First-principles data

At the r2SCAN level, Ni3Pt4Zn (space group I4/mmm) shows a net magnetic moment of 0.47 μB per atom.
According to r2SCAN, neodymium hafnate (space group Fd-3m, #227) (remark: 4f moments left out) has a net magnetic moment of 0.00 μB per atom.
At the PBEsol level, YSi3 (space group I4/mmm) shows a net magnetic moment of 0.00 μB per atom.
At the r²SCAN+rVV10 level, titanium chromium carbide (TiCrC2) (space group R-3m, #166) (remark: the magnetic order is undecided) shows a net magnetic moment of 0.00 μB per atom.
According to HSE06, Mg3SeS2 (space group Cc, #9) has a net magnetic moment of 0.00 μB per atom.
At the r2SCAN level, intermetallic MnFe4Al3 (space group P4/mmm, #123) (remark: the magnetic order is undecided) shows a net magnetic moment of 0.50 μB per atom.
According to r²SCAN+rVV10, cinnabar-type mercuric oxide has a net magnetic moment of 0.00 μB per atom.
At the r²SCAN+rVV10 level, calcium indium fluoride (CaIn2F8) (space group C2/m, #12) shows a net magnetic moment of 0.00 μB per atom.
According to r2SCAN, K4TeO5 (space group I4, #79) has a net magnetic moment of 0.00 μB per atom.
According to r²SCAN+U, Sr8Y3Cu8ScNb4O32 (space group P1, #1) has a net magnetic moment of 0.00 μB per atom.
According to r²SCAN+rVV10, BGGSe (space group P1, #1) has a net magnetic moment of 0.00 μB per atom.
According to r²SCAN+rVV10, alpha-LiFeO2-type lithium indium oxide has a net magnetic moment of 0.00 μB per atom.